We ran DD-r2SCAN on interstitial H in α-quartz SiO2 (P3221) (net spin 0 μB at charge +1 and 1 μB at charge 0) (remark: one charge is never the lowest (negative U); one vibration describes it poorly; from an extrapolated curve; such values missed their lab check) and found that its Huang Rhys factor (charge 0, from the geometry of charge +1) is 120.